Computed values

Calculations on the elementary step SiClOCH₃* + * → SiOCH₃* + Cl* on NbSi₂(101̄2) with Si termination with harmonic transition-state theory on RPBE//rev-vdW-DF2 yield a log10 of the forward rate constant in s⁻¹ (200 °C) of 9.0, a log10 of the forward rate constant in s⁻¹ (300 °C) of 9.8, a log10 of the forward rate constant in s⁻¹ (400 °C) of 10.3 and a log10 of the backward rate constant in s⁻¹ (300 °C, per site at unit coverages) of 2.7. Calculations on the CH₃CH₂C(C)O* + O* → CH₃CHC(C)O* + OH* step on the (321) surface of Mo with harmonic transition-state theory on r²SCAN+rVV10//rev-vdW-DF2 (remark: the same calculation in rev-vdW-DF2 missed its lab check on barriers) yield a log10 of the forward rate constant in s⁻¹ (200 °C, per site at unit coverages) of -0.1, a log10 of the forward rate constant in s⁻¹ (300 °C, per site at unit coverages) of 2.1, a log10 of the forward rate constant in s⁻¹ (400 °C, per site at unit coverages) of 3.8 and a log10 of the backward rate constant in s⁻¹ (300 °C, per site at unit coverages) of 6.7. With harmonic transition-state theory on optB88-vdW//rev-vdW-DF2, we obtain for the reaction hfac* + O* → CF3C(O)CC(CF3)O* + OH* on Ir(211) (hfac: hexafluoroacetylacetonate) (remark: the same calculation in rev-vdW-DF2 missed its lab check on barriers; a much lower path may exist) a log10 of the forward rate constant in s⁻¹ (200 °C, per site at unit coverages) of -3.7, a log10 of the forward rate constant in s⁻¹ (300 °C, per site at unit coverages) of -0.7, a log10 of the forward rate constant in s⁻¹ (400 °C, per site at unit coverages) of 1.4 and a log10 of the backward rate constant in s⁻¹ (300 °C, per site at unit coverages) of -0.6. With harmonic transition-state theory on RPBE//rev-vdW-DF2, we obtain for the reaction C2* → 2 C* on Si-terminated PtSi(011) (axes b < a < c) (remark: the surface itself rearranges) a log10 of the forward rate constant in s⁻¹ (200 °C) of -17.0, a log10 of the forward rate constant in s⁻¹ (300 °C) of -11.8, a log10 of the forward rate constant in s⁻¹ (400 °C) of -8.2 and a log10 of the backward rate constant in s⁻¹ (300 °C, per site at unit coverages) of 3.9. Calculations on the reaction Ru(cod)* + O* → Ru* + cyclo[CH(O)CH2CH2CHCHCH2CH2CH]* on Ru(0001) (cod: 1,5-cyclooctadiene) with harmonic transition-state theory on optB88-vdW//rev-vdW-DF2 (remark: the same calculation in rev-vdW-DF2 missed its lab check on barriers; the saddle is only one stage's, and another may be higher; the barrier may be too low, as DFT didn't follow the whole path; DFT didn't follow the whole path) yield a log10 of the forward rate constant in s⁻¹ (200 °C, per site at unit coverages) of -15.0, a log10 of the forward rate constant in s⁻¹ (300 °C, per site at unit coverages) of -10.2, a log10 of the forward rate constant in s⁻¹ (400 °C, per site at unit coverages) of -6.8 and a log10 of the backward rate constant in s⁻¹ (300 °C, per site at unit coverages) of -0.1. Calculations on the reaction CH2CNHCH2* → CH2CNHCH* + H* on Co/Si-terminated CoSi(100) with harmonic transition-state theory on r²SCAN+rVV10//rev-vdW-DF2 (remark: the same calculation in rev-vdW-DF2 missed its lab check on barriers; the slab's lower magnetic state isn't used) yield a log10 of the forward rate constant in s⁻¹ (200 °C) of 10.4, a log10 of the forward rate constant in s⁻¹ (300 °C) of 10.9, a log10 of the forward rate constant in s⁻¹ (400 °C) of 11.2 and a log10 of the backward rate constant in s⁻¹ (300 °C, per site at unit coverages) of 10.1. Calculations on the reaction CH3CH2CH2CH2* → CH3CH2CH2CH* + H* on Al-terminated γ-TiAl(110) with harmonic transition-state theory on rev-vdW-DF2 (remark: this method missed its lab check on barriers) yield a log10 of the forward rate constant in s⁻¹ (200 °C) of 6.3, a log10 of the forward rate constant in s⁻¹ (300 °C) of 7.4, a log10 of the forward rate constant in s⁻¹ (400 °C) of 8.1 and a log10 of the backward rate constant in s⁻¹ (300 °C, per site at unit coverages) of 2.2. With harmonic transition-state theory on RPBE//rev-vdW-DF2, we obtain for the reaction Rh(C2H4)2(Cp)* → Rh(C2H4)(Cp)* + C2H4* on Al/Rh-terminated RhAl(110) (remark: only an estimate, as no saddle converged; the reactant is unbound in this method, so this means little) a log10 of the forward rate constant in s⁻¹ (200 °C) of 0.9, a log10 of the forward rate constant in s⁻¹ (300 °C) of 3.4 and a log10 of the forward rate constant in s⁻¹ (400 °C) of 5.2. With harmonic transition-state theory on rev-vdW-DF2, we obtain for the reaction Al(Me-amd)(C2H5)* → Al(C2H5)* + Me-amd* on Al/Co-terminated CoAl(110) (Me-amd: N,N'-dimethylacetamidinate) (remark: this method missed its lab check on barriers) a log10 of the forward rate constant in s⁻¹ (200 °C) of 9.9, a log10 of the forward rate constant in s⁻¹ (300 °C) of 10.2, a log10 of the forward rate constant in s⁻¹ (400 °C) of 10.4 and a log10 of the backward rate constant in s⁻¹ (300 °C, per site at unit coverages) of 8.7. With harmonic transition-state theory on RPBE//rev-vdW-DF2, we obtain for SiBr₂CH₃* dissociation to CH₃* + SiBr₂* on Si-terminated WSi₂(112) (tetragonal phase) (remark: only an estimate, as no saddle converged) a log10 of the forward rate constant in s⁻¹ (200 °C) of -1.3, a log10 of the forward rate constant in s⁻¹ (300 °C) of 1.1, a log10 of the forward rate constant in s⁻¹ (400 °C) of 2.8 and a log10 of the backward rate constant in s⁻¹ (300 °C, per site at unit coverages) of 0.2. Calculations on the formation of Cp_ads and H_ads from CpH_ads on the Al/Sc-terminated Al₃Sc(111) slab with harmonic transition-state theory on rev-vdW-DF2 (remark: this method missed its lab check on barriers) yield a log10 of the forward rate constant in s⁻¹ (200 °C) of 11.1, a log10 of the forward rate constant in s⁻¹ (300 °C) of 11.5, a log10 of the forward rate constant in s⁻¹ (400 °C) of 11.7, a log10 of the backward rate constant in s⁻¹ (300 °C, per site at unit coverages) of 2.4 and a log10 of the reaction probability per collision from the gas (300 °C) of 0.0. With harmonic transition-state theory on RPBE//rev-vdW-DF2, we obtain for the reaction Rh(CH2CHCHCH2)* + O* → Rh(CH2CHCCH2)* + OH* on Rh(211) a log10 of the forward rate constant in s⁻¹ (200 °C, per site at unit coverages) of -7.0, a log10 of the forward rate constant in s⁻¹ (300 °C, per site at unit coverages) of -3.6, a log10 of the forward rate constant in s⁻¹ (400 °C, per site at unit coverages) of -1.1 and a log10 of the backward rate constant in s⁻¹ (300 °C, per site at unit coverages) of -2.8. With harmonic transition-state theory on r²SCAN+rVV10//rev-vdW-DF2, we obtain for the elementary step CH₂CH* + * → CH₂C* + H* on NiSi₂(111) with Si termination (remark: the same calculation in rev-vdW-DF2 missed its lab check on barriers) a log10 of the forward rate constant in s⁻¹ (200 °C) of -3.0, a log10 of the forward rate constant in s⁻¹ (300 °C) of -0.4, a log10 of the forward rate constant in s⁻¹ (400 °C) of 1.4 and a log10 of the backward rate constant in s⁻¹ (300 °C, per site at unit coverages) of 5.3. With harmonic transition-state theory on r²SCAN+rVV10//rev-vdW-DF2, we obtain for the reaction Al(CH3CH(CH2)CH3)I2* → Al(CH3CH(CH2)CH3)I* + I* on Al-terminated Al3Ta(110) (remark: the same calculation in rev-vdW-DF2 missed its lab check on barriers) a log10 of the forward rate constant in s⁻¹ (200 °C) of 9.3, a log10 of the forward rate constant in s⁻¹ (300 °C) of 9.9, a log10 of the forward rate constant in s⁻¹ (400 °C) of 10.3, a log10 of the backward rate constant in s⁻¹ (300 °C, per site at unit coverages) of 11.7 and a log10 of the reaction probability per collision from the gas (300 °C) of 0.0. With harmonic transition-state theory on r²SCAN+rVV10//rev-vdW-DF2, we obtain for the reaction AlH3Cl* → AlH2Cl* + H* on Cu(111) (remark: the same calculation in rev-vdW-DF2 missed its lab check on barriers) a log10 of the forward rate constant in s⁻¹ (200 °C) of 12.5, a log10 of the forward rate constant in s⁻¹ (300 °C) of 12.6, a log10 of the forward rate constant in s⁻¹ (400 °C) of 12.6 and a log10 of the backward rate constant in s⁻¹ (300 °C, per site at unit coverages) of 11.5. Calculations on the reaction Al(Me-amd)Cl2* → Al(Me-amd)Cl* + Cl* on Al/Ir-terminated IrAl(110) (Me-amd: N,N'-dimethylacetamidinate) with harmonic transition-state theory on r²SCAN+rVV10//rev-vdW-DF2 (remark: the same calculation in rev-vdW-DF2 missed its lab check on barriers) yield a log10 of the forward rate constant in s⁻¹ (200 °C) of 10.4, a log10 of the forward rate constant in s⁻¹ (300 °C) of 11.0, a log10 of the forward rate constant in s⁻¹ (400 °C) of 11.4, a log10 of the backward rate constant in s⁻¹ (300 °C, per site at unit coverages) of 10.5 and a log10 of the reaction probability per collision from the gas (300 °C) of 0.0. With harmonic transition-state theory on optB88-vdW//rev-vdW-DF2, we obtain for the reaction cyclo[C(C)CCHCHCH]* → CCHCHCHCC* on Al/Ni-terminated NiAl(110) (remark: the same calculation in rev-vdW-DF2 missed its lab check on barriers) a log10 of the forward rate constant in s⁻¹ (200 °C) of 7.9, a log10 of the forward rate constant in s⁻¹ (300 °C) of 8.9, a log10 of the forward rate constant in s⁻¹ (400 °C) of 9.6 and a log10 of the backward rate constant in s⁻¹ (300 °C) of 8.8. With harmonic transition-state theory on r²SCAN+rVV10//rev-vdW-DF2, we obtain for the reaction TiI4* + SiI3* → TiI3* + SiI4* on Si-terminated C54-TiSi2(111) (remark: the same calculation in rev-vdW-DF2 missed its lab check on barriers; close to its periodic image, so may depend on the cell's size) a log10 of the forward rate constant in s⁻¹ (200 °C, per site at unit coverages) of 4.5, a log10 of the forward rate constant in s⁻¹ (300 °C, per site at unit coverages) of 5.9, a log10 of the forward rate constant in s⁻¹ (400 °C, per site at unit coverages) of 6.9 and a log10 of the backward rate constant in s⁻¹ (300 °C, per site at unit coverages) of 9.9. Calculations on Mo(NH)I₂(ad) → MoNI₂(ad) + H(ad) on β-Mo₂N(001) (Mo/N-terminated) with harmonic transition-state theory on RPBE//rev-vdW-DF2 (remark: the program warned about an electronic state) yield a log10 of the forward rate constant in s⁻¹ (200 °C) of -1.5, a log10 of the forward rate constant in s⁻¹ (300 °C) of 1.0 and a log10 of the forward rate constant in s⁻¹ (400 °C) of 2.8. Calculations on ligand dissociation over Si-terminated TaSi₂(101̄2) (*Ta(CH₃C(CH₂)(CH₃)N) → *Ta + *CH₃C(CH₂)(CH₃)N) with harmonic transition-state theory on r²SCAN+rVV10//rev-vdW-DF2 (remark: the same calculation in rev-vdW-DF2 missed its lab check on barriers; the saddle has no imaginary mode on a rigid slab; the surface itself rearranges) yield a log10 of the forward rate constant in s⁻¹ (200 °C) of -6.4, a log10 of the forward rate constant in s⁻¹ (300 °C) of -3.2, a log10 of the forward rate constant in s⁻¹ (400 °C) of -0.9 and a log10 of the backward rate constant in s⁻¹ (300 °C, per site at unit coverages) of 2.0. Calculations on RuH(PF₃)₄(ads) → RuH(PF₃)₃(ads) + PF₃(ads) on RuAl(100) with Al termination with harmonic transition-state theory on r²SCAN+rVV10//rev-vdW-DF2 (remark: the same calculation in rev-vdW-DF2 missed its lab check on barriers) yield a log10 of the forward rate constant in s⁻¹ (200 °C) of 0.6, a log10 of the forward rate constant in s⁻¹ (300 °C) of 2.7 and a log10 of the forward rate constant in s⁻¹ (400 °C) of 4.3. Calculations on the reaction Al(N(CH3)2)(iPr-amd)* → Al(N(CH3)2)* + iPr-amd* on Al-terminated θ-CuAl2(001) (iPr-amd: N,N'-diisopropylacetamidinate) with harmonic transition-state theory on r²SCAN+rVV10//rev-vdW-DF2 (remark: the same calculation in rev-vdW-DF2 missed its lab check on barriers; the surface itself rearranges; only an estimate, as no saddle converged) yield a log10 of the forward rate constant in s⁻¹ (200 °C) of -3.1, a log10 of the forward rate constant in s⁻¹ (300 °C) of -0.5, a log10 of the forward rate constant in s⁻¹ (400 °C) of 1.3 and a log10 of the backward rate constant in s⁻¹ (300 °C, per site at unit coverages) of 2.3. With harmonic transition-state theory on r²SCAN+rVV10//rev-vdW-DF2, we obtain for the reaction MoO2Cl2* + H* → MoO2Cl* + HCl* on Mo/Si-terminated tetragonal MoSi2(110) (remark: the same calculation in rev-vdW-DF2 missed its lab check on barriers; probably too high; only an estimate, as no saddle converged) a log10 of the forward rate constant in s⁻¹ (200 °C, per site at unit coverages) of -3.3, a log10 of the forward rate constant in s⁻¹ (300 °C, per site at unit coverages) of -0.1, a log10 of the forward rate constant in s⁻¹ (400 °C, per site at unit coverages) of 2.2 and a log10 of the backward rate constant in s⁻¹ (300 °C, per site at unit coverages) of 10.3. With harmonic transition-state theory on rev-vdW-DF2, we obtain for CHNH₂(ads) → CNH₂(ads) + H(ads) on NiSi(010) (Ni/Si termination, b < a < c) (remark: this method missed its lab check on barriers) a log10 of the forward rate constant in s⁻¹ (200 °C) of 3.0, a log10 of the forward rate constant in s⁻¹ (300 °C) of 5.0, a log10 of the forward rate constant in s⁻¹ (400 °C) of 6.4 and a log10 of the backward rate constant in s⁻¹ (300 °C, per site at unit coverages) of 6.2. Calculations on SiH₂N(CH₃)₂* dissociation to SiHN(CH₃)₂* + H* over the Ru/Si-terminated CsCl-type RuSi(110) slab with harmonic transition-state theory on RPBE//rev-vdW-DF2 yield a log10 of the forward rate constant in s⁻¹ (200 °C) of 8.8, a log10 of the forward rate constant in s⁻¹ (300 °C) of 9.7, a log10 of the forward rate constant in s⁻¹ (400 °C) of 10.3 and a log10 of the backward rate constant in s⁻¹ (300 °C, per site at unit coverages) of 10.4. With harmonic transition-state theory on RPBE//rev-vdW-DF2, we obtain for the reaction C6H6* → CHCHCHCHCHCH* on Co(0001) (remark: the reactant is unbound in this method, so this means little) a log10 of the forward rate constant in s⁻¹ (200 °C) of 2.1, a log10 of the forward rate constant in s⁻¹ (300 °C) of 3.9 and a log10 of the forward rate constant in s⁻¹ (400 °C) of 5.1.